DFT results

TiTaCu5Pt [Pmm2] (-1.2% (001) biaxial strain) was studied in hybrid DFT (HSE06), where its theoretical band gap equals 0.00 eV.
Within hybrid DFT (HSE06), Na2LaYS4 [P2/m] (on the lattice of Na2LaYSe4) is found to have a theoretical band gap of 3.57 eV.
TiTaCoSi2 [I-4m2] was studied in DFT (r2SCAN), where its theoretical band gap equals 0.00 eV.
Experiment gives unstrained SiTe (amorphous) an optical gap of 1.24 eV (mobility edge to mobility edge transition, pump-probe reflectivity). Within r2SCAN+rVV10, SiTe [Imma] (same cell size and shape as SiSe) is found to have a theoretical band gap of 0.00 eV.
Mg2Zn5O7 [Imm2] (Imm2 order with 29% unlike pairs) was studied in SOGGA, where its theoretical band gap equals 0.97 eV.
WTeO6 [Cmmm] (-0.8% (100) biaxial strain) was studied in DFT (PBEsol), where its theoretical band gap equals 1.29 eV.
Within hybrid DFT (HSE06), MgZnSiAl2 [I4mm] (on the lattice of MgZnGaAl2) is found to have a theoretical band gap of 0.00 eV.
Within DFT (r2SCAN), Sr2PtCu [P63/mmc] (-3% (0001) biaxial strain) is found to have a theoretical band gap of 0.00 eV.